At the HSE06 hybrid DFT level, Sr2Au6Zn3 (R-3c) shows a density of states within about 0.4 eV of the Fermi level of 0.319 states/eV per atom.